Calculations on a C substitutional on B (C$_\text{B}$) (4-fold site) in α-KB$_{3}$H$_{8}$ (substituted fraction x = 1/12) with hybrid DFT (HSE06) yield a ⟨d$_{NN}$⟩ (dopant site, 2-fold coordination) of 1.095 Å and a change in cell volume per atom of 4.943 %. With DFT (r2SCAN), we obtain for a F substitutional on Cl (F$_\text{Cl}$) (2-fold site) in RbCl$_{3}$ (R-3m) (doped with 4.17% fluorine) a ⟨d$_{NN}$⟩ (dopant site, 2-fold coordination) of 2.027 Å. Calculations on a Se substitutional on Br (Se$_\text{Br}$) in Cs$_{2}$PbGeBr$_{6}$ (Fm-3m) (doped with 16.7% selenium) with DFT (r2SCAN) yield a ⟨d$_{NN}$⟩ (dopant site, 2-fold coordination) of 2.673 Å and a change in cell volume per atom of -2.520 %. Calculations on a Cl substitutional on O (Cl$_\text{O}$) (site 2 of 3) in BaCaHf$_{2}$O$_{6}$ (Imm2) (substituted fraction x = 1/18) with DFT (r2SCAN) yield a ⟨d$_{NN}$⟩ (dopant site, 2-fold coordination) of 2.503 Å and a change in cell volume per atom of 3.676 %.